Computed values

Q: What does PBEsol on r2SCAN+rVV10 geometries give for a free-standing (-111) film of 6 cation layers cut from monoclinic (P21/c) HfO2 (bare, doped with 1 Al for Hf and 1 F for O per 44 Å² cell, dopants in the outermost cation layer) (remark: the same calculation in r2SCAN+rVV10 missed its lab check)?
A: The segregation energy from the film's middle (negative if favorable) is -1.008 eV per Al.